Simulation summary

## Mn at the Σ3 (111)[1-10] symmetric tilt grain boundary in bcc Mo, one solute atom per 0.69 nm²
PBEsol results
remark: the same calculation in r2SCAN missed its lab check
segregation energy from a substitutional site in bulk Mo (negative if bound) (most stable site): -1.13 eV